compound & symmetry & functional & mean Bader charge (Na) [e] & mean Bader charge (Al) [e] & mean Bader charge (H) [e] \\
\hline
sodium aluminum hexahydride & Fm-3m & r²SCAN & 0.86 & 2.37 & -0.83 \\